Calculated properties

PBE0-D3(BJ)/SMD//B3LYP-D4 gives the aqueous cleavage of the Ge-Si bond of GeHF2-SiH3 (a cluster model of SiGe) by HF2⁻ (3 further explicit waters, etchant at 1 mol/L, associative path) (remark: this method missed its lab check; the change with temperature is unreliable; B3LYP-D4 and ωB97M-V disagree, so the saddle may be misplaced; ωB97M-V's barriers for Ge and SiGe are far above those from measured etch rates) a log10 of the Eyring rate per bond in s⁻¹ (80 °C, 1 mol/L of etchant) of -11.0.

DFT-PBEsol gives polar orthorhombic (Pca21) HfO2 with Ba on 3.12% of the cation sites and compensating vacancies on 1.56% of the O sites (clamped to the polar phase's (001) plane at +2% biaxial strain, in its own lowest orientation, one quasi-random Hf31BaO63 cell) (remark: not checked against measurements) an energy relative to the polar Pca21 film of -15.4 meV per formula unit.

LDA on r2SCAN+rVV10 geometries predicts that an isolated slab with 5 metal-atom layers built from bulk P42/nmc ZrO$_{2}$ in the (101) orientation (orientation given for a 3.6 × 3.6 × 5.2 Å bulk cell, each surface carrying 1 adsorbed HF per 45 Å²) (remark: not checked against measurements) has a surface energy (mean of both faces, relative to the crystal and free HF at 0 K) of 0.5 J/m2, an energy relative to the bulk monoclinic (P21/c) phase and free HF at 0 K of 209.5 meV per cation, an energy of the crystal that it was cut from relative to the bulk monoclinic (P21/c) phase of 54.7 meV per cation and an energy change from the bare film (per HF taken up, negative if favorable) of -2.456 eV.

hybrid DFT (HSE06) predicts that an O vacancy near the interfaces of HfO$_{2}$ over SiO$_{2}$ on Si(110) (0.3 Å into the amorphous SiO2 from interface 1, the upper (110) face of Si against SiO2, total charge 0, reaction: Si-Si + H2 → Si-H + H-Si) (remark: one path at one site in one model; not checked against measurements) has a forward barrier of 1.12 eV, a reverse barrier of 2.36 eV and a reaction energy (final less initial state) of -1.24 eV.

ωB97M-V//ωB97X-D3(BJ) predicts that the gas-phase dissociation B(NMe2)2⁻ → B(NMe2) + NMe2⁻ (remark: not checked against measurements; the ion is at best metastable) has a dissociation energy at 0 K of 2.68 eV.

r2SCAN + Boltzmann transport with a constant mean free path predicts that Pt2Al3 [P-3m1] (r2SCAN structure) (remark: this method missed its lab check) has an ordinary weak-field Hall coefficient at 295 K (negative if electron-like) (field along a) of 4.14 ×10⁻¹⁰ m³/C, an ordinary weak-field Hall coefficient at 295 K (negative if electron-like) (field along c) of 4.82 ×10⁻¹⁰ m³/C and an ordinary weak-field Hall coefficient at 295 K (negative if electron-like) (averaged over directions) of 4.36 ×10⁻¹⁰ m³/C.

r2SCAN+rVV10 gives a free-standing (111) film of 5 cation layers cut from monoclinic (P21/c) HfO2 (with 1 × (3 O replaced by 2 N) on each face per 49 Å² cell) (remark: not checked against measurements; the k-mesh can miss a band edge) an ionisation energy (mean of both faces) of 6.17 eV, an electron affinity (mean of both faces) of 2.31 eV and a computed band gap (counting any surface states) of 3.9 eV.

optB88-vdW//r2SCAN+rVV10 gives the reaction Hf(NO3)4 → HfN4O12* (with its ring open) at a full inhibitor layer of (dimethylamino)trimethylsilane (bound by SiMe3(NMe2) → SiC5H14N* + ½ H2; 1.9 per nm²), less one molecule per cell, on clean Ru(0001) (A = 1.57 nm² per cell) (remark: not checked against measurements; other bonds change too) a reaction energy (from the separated reactants to the adsorbed products) of -9.50 eV.

DFT (r2SCAN) gives a S substitutional on O in α-quartz GeO$_{2}$ [P3$_{1}$21] (net charge 0 e) a Bader charge of Ge (mean over 2 atoms 2.2 Å from the defect's centre) of 2.26 e, a Bader charge of O (mean over 3 atoms 3.0 Å from the defect's centre) of -1.26 e, a Bader charge of O (mean over 3 atoms 3.1 Å from the defect's centre) of -1.26 e, a Bader charge of Ge (one atom 3.1 Å from the defect's centre) of 2.52 e, a Bader charge of O (mean over 2 atoms 3.2 Å from the defect's centre) of -1.25 e and a Bader charge of O (mean over 3 atoms 3.4 Å from the defect's centre) of -1.25 e.

transition-state theory on RPBE//r2SCAN+rVV10 predicts that the etch step (*Ge)3GeF + HF(g) → (*Ge)2GeF2 + *GeH (HF breaking the Ge-Ge back bond) on slab of Ge(111) whose top-layer atoms are each capped with one H (simulation cell of 1.25 nm²) (remark: r2SCAN+rVV10 missed its lab check on barriers) has a log10 of the rate of crossing the barrier in s⁻¹ (from the gas at 1 Torr, per free site, 25 °C) of -28.5, a log10 of the rate of crossing the barrier in s⁻¹ (from the gas at 1 Torr, per free site, 250 °C) of -15.0, a log10 of the rate of crossing the barrier in s⁻¹ (from the gas at 1 Torr, per free site, 600 °C) of -7.7 and a log10 of the rate constant of crossing the barrier in s⁻¹ (from the adsorbed state, 25 °C) of -21.2.

HSE06 on r2SCAN+rVV10 geometries gives Sr-doped monoclinic HfO$_{2}$ (P21/c) with Sr on 3.12% of cation sites and charge-compensating vacancies on 1.56% of O sites (on a (111) polar-phase template at -2% epitaxial strain, in its own energetically favored orientation, one Hf$_{31}$SrO$_{63}$ quasirandom configuration) (remark: not checked against measurements; the monoclinic phase is strongly distorted) a highest filled level relative to the polar Pca21 film's (aligned at the anions) of 0.03 eV and a lowest empty level relative to the polar Pca21 film's (aligned at the anions) of 0.35 eV.

hybrid DFT (HSE06) predicts that Mg at an interstitial site in ferroelectric TaLiO$_{3}$ [R3c] (μ$_{i}$ = μ$_{i}$(pure element) for every species) (remark: a lower state may be missing; the guest may have taken a host atom's site; not checked against measurements) has a formation energy with Fermi level in mid gap of -3.71 eV, a most stable charge with Fermi level in mid gap of 2 e, a formation energy with Fermi level at valence band top (charge +2) of -9.20 eV and a formation energy with Fermi level at valence band top (charge +1) of -4.04 eV.

PBEsol on rescaled RPBE geometries predicts that Cl trapped at a vacancy in Ni [Fm-3m] (ferromagnetic, Cl next to 12 Ni, including the vacancy's formation, Cl taken from Cl2 gas) (remark: not checked against measurements) has a solution energy (without zero-point energy) of 2.06 eV and a solution energy (with zero-point energy from RPBE) of 2.07 eV.

scalar-relativistic Hartree-Fock gives a free pair of neutral rhenium and platinum atoms (lowest state identified, spin-unrestricted SCF) (remark: unlike r2SCAN's) a net number of unpaired spins (1.4 Å apart) of 3.

PBEsol ΔSCF on r2SCAN+rVV10 geometries predicts that a C atom (in C7H6O; bonded to H and 2 C; one of 5 alike) of reacted benzaldehyde (inserted into a surface Si-Si bond) on Si(100)-(2×1), with one Cl on each dimer atom (coverage 0.85 per nm²) (remark: its lab check passed, but had no case like this; other products may be lower) has a core-level C 1s binding energy (from the vacuum level of the adsorbate-free surface, calibrated to one measured line) of 289.44 eV.

PBEsol on rescaled r2SCAN geometries gives a free-standing (110) nanofilm (thickness 0.41 nm) of Ir [Fm-3m] (3-atomic-layer film with current flowing along [1-10] at 300 K) (remark: not checked against measurements) a ballistic conductance per width (Fermi level shifted by -0.2 eV) of 7.92 G₀/nm, a ballistic conductance per width (Fermi level shifted by -0.1 eV) of 7.42 G₀/nm, a ballistic conductance per width (Fermi level shifted by +0.1 eV) of 12.1 G₀/nm and a ballistic conductance per width (Fermi level shifted by +0.2 eV) of 12.3 G₀/nm.

PBE0-D3(BJ)//ωB97X-D3(BJ) predicts that MoO$_{2}$Cl$_{2}$ + SiHCl$_{3}$ → MoO$_{2}$(SiCl$_{3}$)Cl + HCl (silylation, gas phase) (remark: not checked against measurements) has an activation enthalpy at 298 K (from separated reactants, singlet path) of 156.8 kJ/mol.

HSE06+rVV10 on r2SCAN+rVV10 geometries predicts that one Na atom on free-standing monolayer h-BN with a four-atom hole (one N and its three neighbours) whose 6 rim atoms each carry one H (remark: not checked against measurements) has a barrier to pass through the sheet from where it lands of 1.34 eV.

DFT-PBEsol predicts that wurtzite ZnO with uncompensated vacancies on 2.08% of the O sites (stress-free, Zn48O47 cell) (remark: not checked against measurements) has a static permittivity perpendicular to c (at fixed strain) of 10.05 and a static permittivity along c (at fixed strain) of 10.90.

BEEF-vdW on rev-vdW-DF2 geometries gives an ordered monolayer of the phosphonic acid C18H39O3P (R-PO(OH)2 → RPO3* + H2, R = octadecyl) on bare Cu(111) (3.64 molecules per nm², 1 per cell) (remark: this kind of calculation missed its lab check; such changes were mostly too negative) a change in work function on coating of -0.59 eV.

CCSD(T)//ωB97X-D3(BJ) predicts that the dissociation of an isolated BeBr$_{2}$ molecule into BeBr and Br⁻ upon capture of a free electron (remark: not checked against measurements) has a thermochemical threshold energy at 0 K of 1.57 eV.

optB88-vdW//rev-vdW-DF2 predicts that CCCHCHCCC(ads) → CCHCHCC(ads) + C2(ads) on Mo(110) (remark: not checked against measurements) has a reaction energy (each species adsorbed separately) of -0.60 eV.

r2SCAN+rVV10 gives pyrrolidine adsorbed on α-cristobalite SiO2(101) with 4.9 single silanols per nm² (associative (non-dissociative) adsorption at 0.61 nm⁻²) a shortest hydrogen bond (O-H···N, from the surface's H to the acceptor) of 1.41 Å and a largest change in C-N bond length on adsorption of 0.015 Å.

PBEsol at r2SCAN's lattice gives interstitial C in wurtzite AlN [P63mc] (charge 0, Cs symmetry, local vibrational mode: the only one, mainly a stretch of N-C) (remark: the ground state's spin is unsure) a harmonic wavenumber of 1531 cm-1.

r2SCAN-D4//ωB97X-D3(BJ) predicts that the gas-phase dissociative electron attachment e⁻ + InMe(NMe2)2 → InMe(NMe2) + NMe2⁻ (remark: not checked against measurements) has a thermochemical threshold energy at 0 K of 1.76 eV.

transition-state theory on HSE06-D3(BJ)//r2SCAN+rVV10 predicts that the etch step HF(g) → F (on 1 Mo) + H (on 2 Mo) (HF splitting its H-F bond, starting over Mo and S) on monolayer MoS2, with one top S in 16 missing (simulation cell of 1.40 nm²) (remark: not checked against measurements) has a log10 of the rate of crossing the barrier in s⁻¹ (from the gas at 1 Torr, per free site, 25 °C) of -2.8, a log10 of the rate of crossing the barrier in s⁻¹ (from the gas at 1 Torr, per free site, 250 °C) of -0.5, a log10 of the rate of crossing the barrier in s⁻¹ (from the gas at 1 Torr, per free site, 600 °C) of 0.9, a log10 of the rate constant of crossing the barrier in s⁻¹ (from the adsorbed state, 25 °C) of 2.3 and a log10 of the rate constant of crossing the barrier in s⁻¹ (from the adsorbed state, 250 °C) of 6.0.

DFT (r2SCAN) gives GaN (wurtzite), Be content 12.5% and Sn content 12.5% of cation sites (no applied stress, one SQS realization with cell contents Ga$_{36}$Be$_{6}$Sn$_{6}$N$_{48}$, uniformly poled (one domain)) (remark: not checked against measurements) an elastic constant C11 of 339 GPa, an elastic constant C12 of 123 GPa, an elastic constant C13 of 94 GPa, an elastic constant C33 of 359 GPa and an elastic constant C44 of 92 GPa.

B2GP-PLYP-D3(BJ)//ωB97X-D3(BJ) predicts that the gas-phase dissociative ionization e⁻ + GeCl3(dmae) → GeCl3 + dmae⁺ (rearranged) + 2 e⁻ (dmae: 2-dimethylaminoethoxo) (remark: not checked against measurements) has a thermochemical threshold energy at 0 K of 8.70 eV.

DLPNO-CCSD(T)/CBS//B3LYP-D4 plus ωB97M-V/SMD solvation with no outer waters gives the aqueous equilibrium [TaO(OH)4(H2O)]⁻ + C2H5NO2 ⇌ [TaO(C2H4NO2)(OH)3]⁻ + 2 H2O (ligand, in any protonation state: glycinate) (remark: not checked against measurements, and ωB97M-V/SMD's mean absolute error on binding constants is 8.1 log units) a log10 of the equilibrium constant at 25 °C of 7.3.

r2SCAN+rVV10 gives perovskite-structured SrTiO$_{3}$ (biaxially strained (001) film, ε = -1%, space group I4cm) (remark: not checked against measurements) a mean bond length of Sr of 2.724 Å, a shortest bond of Sr of 2.598 Å, an effective coordination number of Sr of 11.4, a largest displacement of Sr from its ideal site of 0.05 Å, a mean bond length of Ti of 1.943 Å and a shortest bond of Ti of 1.894 Å.

r2SCAN+rVV10 predicts that Pca2_1 Hf$_{0.5}$Zr$_{0.5}$O$_{2}$:(La,Si) with 6.25% La and 3.12% Si on the cation sublattice and 1.56% charge-compensating V_O on the O sublattice (cell relaxed to zero stress, single Zr$_{15}$Hf$_{14}$La$_{2}$SiO$_{63}$ SQS, lowest-energy polarization inversion path found with no imposed uniformity, 32 f.u.) (remark: not checked against measurements) has a switching barrier of 18.8 meV per formula unit.

ωB97M-V//ωB97X-D3(BJ) predicts that gaseous Ir(MeCp)(C2H4) (name: (ethylene)(methylcyclopentadienyl)iridium) has a change in the cation's energy on relaxing from the neutral's geometry of -0.38 eV and a change in the anion's energy on relaxing from the neutral's geometry of -0.26 eV.